Calculated properties

DFT-r2SCAN gives MgZnSe<sub>2</sub> (Pmn2<sub>1</sub>) a relative energy vs. I-42d ordering of -0.124 meV atom⁻¹.